Computed values

* InGaZnO4 in P2/m, Fe on Ga's site, Ga and Zn ordered in rows, charge +1, spin 2, about Cs symmetry, nucleus: Zn with 4 O at 1.97 to 2.00 Å, 3.33 Å from the atom with the most spin, mean of 2 alike: DD-PBE0 on HSE06 geometries (remark: the sign means little, as η is near 1) quadrupole coupling constant of ⁶⁷Zn 7.90 MHz
* wurtzite ZnO in P63mc, Sn on Zn's site next to a vacancy of Zn, charge +2, spin 1, about Cs symmetry, nucleus: Zn with 4 O at 1.94 to 2.01 Å, 2.01 Å from the atom with the most spin, mean of 2 alike: HSE quadrupole coupling constant of ⁶⁷Zn 18.3 MHz, electric field gradient asymmetry parameter 0.23, net unpaired spin inside the atomic Voronoi polyhedron 0.006 electrons, atomic s spin population ρs (PAW sphere) -0.005 electrons, site-projected net spin of p character (PAW sphere) -0.006 electrons, d-orbital spin population in the atom's PAW sphere 0.017 electrons